DFT results

WP(11-20) slab (space group P-6m2), 6.4 Å film by GGA-PBEsol => surface energy σ 2.60 J m-2
In2NP(11-20) slab (space group P3m1), 7.6 Å film by GGA-PBEsol => surface energy σ 0.48 J m-2